First-principles data

V2NiSi2 in Immm, on the lattice of Nb2NiSi2 | r2SCAN+rVV10 | density of states within about 0.2 eV of the Fermi level: 0.516 states/eV per atom